First-principles data

formula, space group, method, net magnetic moment μ [Bohr magnetons per atom]
SrAu2ThO4, P2/m, HSE06, 0.00
NaTl2, Fd-3m, r²SCAN, 0.00
YCuSi, P6_3/mmc, r²SCAN, 0.00
YNi2B2, C2/c, PBE, 0.00